Task: estimate the GGA-PBEsol result for Sc₃GaAlN₅ (I4mm, tetragonal) (-0.75% equibiaxial strain in (001)).
Answer: calculated band gap 0.2 eV